{"formula": "IO6RhSr", "sg": "P312", "case": "neutral Rh interstitial (Rh_{i}), supercell size: 27 atoms, reference: pure elements", "xc": "r2SCAN+rVV10", "remark": "doubtful: it includes the strain energy of another functional's geometry", "ΔE_f [eV]": 2.96}
{"formula": "(100) AlCaMgZn2 surface", "sg": "I-4m2", "case": "thickness t = 6.3 Å", "xc": "MVS", "vacuum work function [eV]": 3.39}
{"formula": "(101) manganese aluminum surface", "sg": "I4_1/amd", "case": "thickness t = 6.6 Å", "xc": "PBEsol+SOC", "surface energy [J/m^2]": 2.47}
{"formula": "Cr8N", "sg": "P4_2/mnm", "xc": "SCAN+rVV10", "remark": "doubtful: the cells may be in different spin or electronic states, so their differences needn't come from the stated change", "average DOS within approximately ±0.4 eV of the Fermi level [states/eV per atom]": 0.865}
{"formula": "Hf3O12Pb4Ti", "sg": "Pm", "case": "Al at the Pb position (Al_{Pb}) (site 3 of 3), 1/8 substitution", "xc": "PET-OMat-S (machine-learned potential)", "substitutional energy [eV]": -0.85}
{"formula": "InAl3Sb4", "sg": "R3m", "case": "(11-20) surface, 4.4 Å film", "xc": "DFT (r2SCAN)", "electron affinity χ [eV]": 3.65}
{"formula": "HfS2SeTaTe", "sg": "Pm", "xc": "rVV10", "average volume per atom [A^3/atom]": 24.2}
{"formula": "(010) Au6In2Pd surface", "sg": "C2/m", "case": "thickness t = 8.2 Å", "xc": "DFT (PBEsol)", "vacuum work function [eV]": 4.83}
{"formula": "Co4Hf4In3Ir4Zn", "sg": "P-43m", "xc": "DFT (r2SCAN)", "remark": "doubtful: it includes the strain energy of another functional's geometry", "enthalpy of mixing ΔH_mix from the F-43m end members HfIrCoIn and HfIrCoZn [meV atom⁻¹]": 2.863}
{"formula": "Sc4GaAl2N7", "sg": "Cm", "case": "neutral Sc vacancy (site 1 of 4), 28-atom cell, from the pure elements", "xc": "MACE-MPA-0+D3(BJ) (machine-learned potential)", "ΔE_f [eV]": 7.99}
{"formula": "Se5TeW3", "sg": "Cm", "xc": "rev-vdW-DF2", "m_e* [m0]": 0.65}
{"formula": "NiHgF6", "sg": "R-3", "case": "Cd substituting for Hg, 1 in 4", "xc": "DFT (r2SCAN)", "remark": "doubtful", "substitutional energy [eV]": -2.60}